Computed values

r2SCAN+rVV10 gives a free-standing (0001) film of 7 cation layers cut from wurtzite (P63mc) AlN (2×2 cell, with 3 × (OH⁻ added on the positive face and H⁺ added on the negative face), doped with 1 Lu for Al per 33 Å² cell, dopants in the outermost cation layer at the polarization's negative face) (remark: not checked against measurements) a site-averaged lutetium effective coordination number of 3.9, a ⟨d_bond⟩ of Lu of 2.077 angstrom, an avg. Lu partial charge (Bader) of 1.82 e and a mean bond-vector change far from the dopant atoms of 0.00 angstrom.